DFT results

Q: What does HSE give for triclinic As2CdP2Zn (P1, #1)?
A: The ω_max(Γ) of the simulation cell is 388.0 1/cm and the ΔH_mix relative to CdAsP (I212121) and ZnAsP (I212121) is -1.639 meV atom⁻¹.

Q: What does PET-OMAD-S (machine-learned potential) give for trigonal Al2BaSiSn (P3m1, #156)?
A: The stiffness matrix element C44 is 9.13 GPa, the Poisson's ratio (Hill) is 0.367, the isotropic aggregate VP is 3.893 km s⁻¹, the vt (polycrystal) is 1.783 km s⁻¹ and the Debye temperature from elastic constants is 201.1 K.

Task: estimate the GGA-PBEsol result for cotunnite-type H2Mg.
Answer: Debye temperature from elastic constants 711.0 K

Task: estimate the r2SCAN-L result for trigonal GeSSe5Sn2 (P3m1, #156) (remark: doubtful: it includes the strain energy of another functional's geometry).
Answer: formation enthalpy -0.30 eV per atom

Q: What does r²SCAN give for trigonal As3In4N (P3m1, #156) (under 1.5 GPa)?
A: The dilatation ΔV/V is -2.175 %.

Task: estimate the PET-OMAD-S (machine-learned potential) result for monoclinic PTeY2 (C2/m, #12).
Answer: volume 24.8 Å3/atom

Q: What does GGA-PBEsol give for rhombohedral BaHfO6Sc2 (R3, #146)?
A: The Hill shear modulus is 68.07 GPa, the aggregate Young's modulus Y (VRH) is 176.9 GPa, the stiffness matrix element C11 is 272.4 GPa, the stiffness matrix element C12 is 115.0 GPa, the stiffness matrix element C13 is 87.86 GPa and the stiffness matrix element C33 is 213.2 GPa.

Q: What does r²SCAN give for orthorhombic MoNb3Ru2 (Cmmm, #65) (-0.75% (001) biaxial strain)?
A: The lattice parameter along the a axis is 4.450 Å, the lattice constant b is 13.38 Å, the cell parameter along the c axis is 3.205 Å, the calculated density is 10.04 g/cm³, the avg. NN distance rNN is 2.730 Å and the d_min(Nb–first shell) is 2.718 Å.